Calculations on KGa(SeO₄)₂ [No. 12] with r²SCAN yield a heat of formation of -1.23 eV per atom.
Calculations on Ba2CrO5 [C2/m] with r²SCAN yield a heat of formation of -2.62 eV per atom.
With r2SCAN+rVV10, we obtain for In₂Sn₂S₃ [No. 15] a heat of formation of -0.44 eV per atom.
Calculations on Ba₄Au₂Bi₅ [No. 10] with r2SCAN+rVV10 yield a heat of formation of -0.87 eV per atom.
Calculations on C6H11N2O4P [P-1] with r2SCAN+rVV10 yield a heat of formation of -0.63 eV per atom.
With r²SCAN, we obtain for NaSnVO₅ [No. 15] a heat of formation of -2.24 eV per atom.
Calculations on Na₂Hf(PO₄)₂ [No. 147] with r²SCAN yield a heat of formation of -2.78 eV per atom.
Calculations on Y₂SnAs [No. 63] with r2SCAN+rVV10 yield a heat of formation of -1.33 eV per atom.